Q: What does DFT-LDA give for a two-dimensional crystal of boron nitride (BN) in Fmm2, orthorhombic (thickness of 5 layers)?
A: The electron affinity is 2.00 eV.
In experiments on BN (cubic, F-43m), the electron affinity is -0.3 eV.

Task: estimate the DFT (PBEsol) result for the (010) surface of Y2O3 in Pccn (18.2 Å film).
Answer: electron affinity 1.87 eV
In the lab, Y2O3 (Ia-3) shows an electron affinity of 1.84 eV.

Task: estimate the DFT-LDA result for the (010) surface of In2GaSb3 in Imm2 (13.5 Å film).
Answer: electron affinity 4.41 eV

Task: estimate the PBE+D3(BJ) result for a two-dimensional crystal of ordered Mg<sub>0.5</sub>Zn<sub>0.5</sub>Cl<sub>2</sub> in C2/m, monoclinic (number of layers: 1).
Answer: electron affinity 3.05 eV

Q: What does AM05 give for a thin film exposing the (0001) face of alumina (Al<sub>2</sub>O<sub>3</sub>) (~9 Å thick, outermost Al replaced by Ga)?
A: The electron affinity is 2.26 eV.

Q: What does DFT (PBEsol) give for a (11-20)-oriented surface of ordered Sc<sub>0.5</sub>In<sub>0.5</sub>N in R-3m, rhombohedral (6.5 Å thick film)?
A: The electron affinity is 3.98 eV.

Q: What does r2SCAN+D4 give for the (11-20) surface of GaAlAs2 in P3m1 (12.0 Å film)?
A: The electron affinity is 3.93 eV.

Q: What does DFT (PBE) give for the (11-20) surface of Ga5P2As3 in R3m (7.9 Å film)?
A: The electron affinity is 3.92 eV.

Q: What does HSE06@PBE give for a (11-20)-oriented surface of trigonal lithium niobate (7.8 Å thick film)?
A: The electron affinity is 3.42 eV.
Experimentally, LiNbO3 (R3c) has an electron affinity of 1.5 eV.

Q: What does PW91 give for a thin film exposing the (001) face of titanium dioxide (TiO<sub>2</sub>) (slab thickness of about 9 Å)?
A: The electron affinity is 4.00 eV.

Task: estimate the HSE06+D3(BJ) result for a (010)-oriented surface of In<sub>2</sub>GaSb<sub>2</sub>As in Cm, monoclinic (9.0 Å thick film).
Answer: electron affinity 3.67 eV

Q: What does r2SCAN+rVV10 give for a sheet of 1T-SnSe2 in P-3m1 (3 layers)?
A: The electron affinity is 5.34 eV.
When SnSe2 (P-3m1) is measured, the electron affinity is 5.18 eV (n-type).

Q: What does HSE06@PBE give for the (001) surface of reidite (ZrSiO4) in I41/a (7.8 Å film)?
A: The electron affinity is 2.42 eV.

Q: What does DFT (PBEsol) give for a (100)-oriented surface of ordered LaGa<sub>0.5</sub>Al<sub>0.5</sub>O<sub>3</sub> in I4/m, tetragonal (5.4 Å thick film)?
A: The electron affinity is 2.49 eV.

Q: What does LAK give for a (110)-oriented surface of magnesium chromate (MgCrO<sub>4</sub>) in I4<sub>1</sub>/amd, tetragonal (9.4 Å thick film) (remark: doubtful)?
A: The electron affinity is 5.92 eV.

Task: estimate the PBE+D3 result for a (110)-oriented surface of orthorhombic tridymite (silica) in C222<sub>1</sub>, orthorhombic (4.4 Å thick film).
Answer: electron affinity 2.79 eV
In experiments on SiO2 (amorphous), the electron affinity is 0.9 eV (300 K, approximate).